{"compound": "orthorhombic LuIrSi", "space_group": "Pnma", "method": "DFT (r2SCAN)", "resistivity times mean free path along worst axis [×10⁻¹⁶ Ω m²]": 44.8}
{"compound": "hexagonal La₃NbSb₅", "space_group": "P6₃/mcm", "method": "r2SCAN+rVV10", "band centre from the Fermi level (filled shells, Sb 5s) [eV]": -9.43, "electrons per atom (filled shells, Sb 5p)": 3.5, "band centre from the Fermi level (filled shells, Sb 5p) [eV]": -2.71}
{"compound": "cubic ScZrMo₄", "space_group": "F4̄3m", "method": "DFT (r2SCAN)", "states at the Fermi level per eV per atom of its element (Sc 3d)": 0.59, "states at the Fermi level per eV per atom of its element (Zr 4d)": 0.88, "states at the Fermi level per eV per atom of its element (Mo 4d)": 0.57}
{"compound": "cubic HfOsIrGa", "space_group": "F4̄3m", "method": "DFT (r2SCAN)", "energy above hull [meV/atom]": 25, "cohesive energy [eV/atom]": 6.78, "density [g/cm³]": 16.94, "formation energy with spin-orbit coupling [eV/atom]": -0.654}
{"compound": "L21 Co₂FeAl", "method": "DFT (r2SCAN)", "interband ε2 (0.5 eV)": 4.6, "interband ε2 (0.75 eV)": 2.1, "interband ε2 (1 eV)": 2.2, "interband ε2 (1.25 eV)": 3.6, "interband ε2 (1.5 eV)": 8.4, "interband ε2 (2 eV)": 43}
{"compound": "monoclinic Ca₃AuGa₃", "space_group": "C2/m", "method": "DFT (r2SCAN)", "unscreened plasma energy of free electrons [eV]": 3.13, "least unscreened plasma energy over polarisations [eV]": 2.42, "lowest plasmon [eV]": 12.22, "plasmonic quality −ε1/ε2 at 633 nm": 0.32, "sunlight absorbed by an opaque piece [%]": 42, "daylight through a 10 nm film [%]": 33}
{"compound": "rhombohedral BaAg₉In₂", "space_group": "R3̄m", "method": "DFT (r2SCAN)", "absorption of a small sphere in water (400 to 700 nm) [μm²/μm³]": 25, "absorption of a small sphere in water (700 to 1350 nm) [μm²/μm³]": 2.9}
{"compound": "trigonal Ti₃AuCN", "space_group": "P3̄m1", "method": "DFT (r2SCAN)", "resistivity times mean free path along worst axis [×10⁻¹⁶ Ω m²]": 48.3}